Simulation summary

With GW (G₀W₀@PBE), we obtain for In₃ScY₂N₆ [C2, monoclinic] a theoretical band gap of 1.83 eV.
With DFT (PBE), we obtain for Zn₂MnBa [P4/mmm, tetragonal] (ferromagnetic (001) planes stacked antiferromagnetically) a density of states within about 0.4 eV of the Fermi level of 0.664 states/eV per atom, a largest spin moment on one atom of 3.547 μB and an energy relative to the ferromagnetic start of -6.99 meV per Mn atom.
With DFT (PBEsol), we obtain for Ru₃Sr₂BaO₉ [P4/mmm, tetragonal] (ε_biax = +0.5% in the (100) plane) (remark: doubtful) a net magnetic moment of 0.32 μB per atom.
Calculations on GeBi₂S₂Te₂ [I-4m2, tetragonal] with PET-OMat-S (machine-learned potential) yield a lowest optical phonon at the zone centre (negative if imaginary) of -155.8 cm⁻¹.